{"formula": "D019 YAl₃", "case": "(0001) surface plane, 6.8 Å film", "xc": "PBEsol", "density of states within about 0.2 eV of the Fermi level [states/eV per atom]": 0.468}
{"formula": "InGaSSe", "sg": "R3m", "case": "sheet, 2 layers", "xc": "PET-OMAD-S+D3(BJ) (machine-learned potential)", "cleavage energy [J/m²]": 0.48}
{"formula": "tetragonal CaCo₂P₂", "sg": "I4/mmm, tetragonal", "case": "neutral missing calcium atom, 25-atom cell", "xc": "PBEsol", "density of states within about 0.4 eV of the Fermi level [states/eV per atom]": 0.665, "spin polarisation near the Fermi level [%]": 15.03, "net spin moment of the cell [μB]": 4.654, "largest spin moment on one atom [μB]": 0.461}
{"formula": "trigonal Si₅C₃", "sg": "P3m1, trigonal", "xc": "PBE", "density of states within about 0.4 eV of the Fermi level [states/eV per atom]": 0.178}